DFT results

compound	system	method	remark	¹⁷O quadrupole coupling C_Q (eQV_zz/h) [MHz]
a-GaZnO (Ga:Zn = 2:1)	O atom (bonded to 2 Ga and 1 Zn; 2.85 Å from the defect) at an O vacancy holding one H (charge -1; as H on metal; the missing O was bonded to 2 Ga and 2 Zn; nearest metals Ga at 1.6 Å, Ga at 2.1 Å, Zn at 2.4 Å, Zn at 3.3 Å and Zn at 3.4 Å)	LAK on r2SCAN geometries	such values missed their lab check; a learned potential made the glass; metals trap two of the electrons; includes a lasting rearrangement of the glass	5.02